Simulation summary

Ba2SiGeO6 (P21, no. 4); PBEsol; lowest optical phonon at the zone centre (negative if imaginary) 35.23 cm⁻¹; mean electronic relative permittivity 3.200; long-wavelength refractive index (mean over directions) 1.789
AlNb2N (P63/mmc, no. 194); r²SCAN; volume 14 Å³/atom
SnGa2Mg4Ba (P4/mmm, no. 123); HSE06; elastic constant C33 76.22 GPa; elastic constant C44 36.04 GPa; Poisson's ratio (Hill average) 0.211; longitudinal speed of sound in a polycrystal 4.502 km/s; transverse speed of sound in a polycrystal 2.724 km/s; elastic Debye temperature 302.7 K
SnNbS2Se2 (P-3m1, no. 164), under biaxial strain of -1.2% in the (0001) plane; rVV10; density of states within about 0.2 eV of the Fermi level 0.395 states/eV per atom; energy relative to the unstrained cell 2.969 meV/atom; mean in-plane stress, positive in tension -1.759 GPa
Au3Ba2Si (Pmm2, no. 25); r²SCAN; bulk modulus 54 GPa
Cr2InB2 (Cmmm); rVV10; density of states within about 0.4 eV of the Fermi level 0.754 states/eV per atom
AlIn4Sb2P3 (Cm, no. 8); HSE06; theoretical band gap 0.8 eV
CsCaH2F (P4/mmm); r2SCAN+D3(BJ)-ATM; theoretical band gap 3.5 eV